Simulation summary

* GaN (gallium mononitride), complex formed by a sulfur substitutional on nitrogen and the nitrogen vacancy, charge +1, spin 1/2, about C1 symmetry, nucleus: Ga with 4 N at 1.94 to 1.95 Å, 3.16 Å from the atom with the most spin: r2SCAN on HSE06 geometries ⁶⁹Ga nuclear quadrupole coupling eQV_zz/h 5.06 MHz, spin density integrated over the atom's Voronoi cell 0.010 electrons
* β-gallia, complex formed by a fluorine substitutional on oxygen and a lithium substitutional on gallium, charge 0, spin 1/2, on the Ga site with 4 O at a mean 1.84 Å and the O site with 3 Ga at a mean 1.91 Å, about C1 symmetry, nucleus: Ga with 4 O at 1.83 to 1.86 Å, 3.33 Å from the atom with the most spin: hybrid DFT (HSE06) ⁶⁹Ga nuclear quadrupole coupling eQV_zz/h 16.0 MHz, η 0.89, spin density integrated over the atom's Voronoi cell -0.002 electrons, integrated s spin density inside the atomic PAW sphere -0.001 electrons, l = 1 component of the spin population in the atom's PAW sphere -0.001 electrons